Calculated properties

KCd₂InSe₄ [#121] | r2SCAN (remark: without LO-TO splitting) | top zone-centre optical mode 218 cm⁻¹
zinc-blende SiGe, +1.5% uniaxial strain along [110] | DD-r2SCANH | calculated electronic band gap 0.96 eV; vs experiment: Si0.5Ge0.5 (alloy, amorphous): optical gap 1.45 eV (film, hydrogenated a-Si,Ge:H, about 50 at.% Ge, glow discharge, Tauc plot)
V₈Se₃S [#107] | HSE06+D3(BJ) | mean atomic volume 13.8 Å^3/atom
ZnAl₂Se₄ [#111] | r2SCAN | a-axis lattice constant 5.450 Å | lattice constant c 5.638 Å | mass per unit volume 4.316 g cm⁻³ | mean NN distance 2.417 Å | shortest Zn nearest-neighbour distance 2.459 Å | longest Zn bond length in the first coordination shell 2.459 Å; vs experiment: ZnAl2Se4 (I-4): density 4.37 g/cm³ (direct experimental density, not x-ray)